First-principles data

When the reaction CCTBA → C12H9Co2O6* + H* (by C-H scission; CCTBA = dicobalt hexacarbonyl tert-butylacetylene) at a full inhibitor layer of aniline (bound by aniline → C6H6N* + ½ H2; 1.9 per nm²), less one molecule per cell, on bare (0001) face of ruthenium (A = 1.57 nm² per cell) is calculated with rev-vdW-DF2//r2SCAN+rVV10 (remark: not checked against measurements), the apparent barrier (transition state vs. separated reactants) is -6.44 eV, the E_a from the adsorbed state is 0.11 eV, the increase in TS energy caused by the inhibitor, relative to the uninhibited surface, each at its best site is -0.32 eV and the ΔE_r for forming the adsorbed products from the non-interacting reactants is -7.11 eV.